| Compound | System | Theory | Remark | Result |
|---|---|---|---|---|
| gaseous NF3 | name: nitrogen trifluoride | ωB97X-D3(BJ) | - | Hirshfeld charge on N 0.15 e; per-atom F Hirshfeld charge -0.05 e |
| gaseous NEt⁺ | doublet, rearranged, cation of: ethylnitrene | ωB97X-D3(BJ) | - | Hirshfeld charge on N 0.10 e; Hirshfeld spin population on the N atom 0.69 |
| gaseous NFBr | name: bromofluoronitrogen | ωB97X-D3(BJ) | - | Hirshfeld charge on N -0.02 e; Hirshfeld charge on F -0.04 e; Hirshfeld charge on Br 0.06 e; Hirshfeld spin population on the N atom 0.75; Hirshfeld spin population on the F atom 0.12; Hirshfeld spin population on the Br atom 0.12 |
| gaseous NHF⁺ | singlet, cation of: fluorohydridonitrogen | ωB97X-D3(BJ) | a ground state's spin is unsure | Hirshfeld charge on N 0.42 e; Hirshfeld charge on H 0.28 e; Hirshfeld charge on F 0.30 e |